DFT results

compound; system; functional; remark; result
Br-modified Si(100) (10.2 Br atoms/nm² added to the clean p(2×2) buckled-dimer surface); recoil ejection of SiBr3 from the surface, center-of-mass impulse on SiBr3 along the outward normal, with its Si atom 1.15 Å below the highest atom and 1 Si-Si bond to the substrate, cell area 1.18 nm², T = 0 K; RPBE on r2SCAN geometries; the same calculation in r2SCAN missed its lab check on differences between elements' cohesive energies; frozen-atom removal energy (to take neutral SiBr3 far away with every atom frozen) 1.52 eV
(110) surface of GaAs, initially bare, with 3.0 chlorine atoms added per square nanometer; recoil ejection of GaCl from the surface, collective kick of the GaCl unit (shared ligands in) along the surface normal, outward, 3 Ga–As and 1 Cl–Ga bonds to the surface, Ga at −1.91 Å relative to the highest atom, 1.35 nm² cell, 0 K; r2SCAN+rVV10 on r2SCAN geometries; not checked against measurements; frozen-atom removal energy (to take neutral GaCl far away with every atom frozen) 5.24 eV
clean In0.5Ga0.5As(110); recoil ejection of As from the surface, As kicked along the outward surface normal, bonded by 2 As-Ga and 1 As-In bonds, 0.18 Å beneath the topmost atom, 1.46 nm² supercell, T = 0 K; r²SCAN; not checked against measurements; frozen-atom removal energy (to take neutral As far away with every atom frozen) 5.51 eV
rearranged form of fluorinated β-Ga2O3(010), with terminal F and bridging F; recoil ejection of O from the surface, O sitting 1.75 Å below the top atom, 3-fold coordinated to substrate Ga, kicked straight out along the normal, lateral cell area 1.37 nm², 0 K; RPBE on r2SCAN geometries; not checked against measurements; frozen-atom removal energy (to take neutral O far away with every atom frozen) 7.02 eV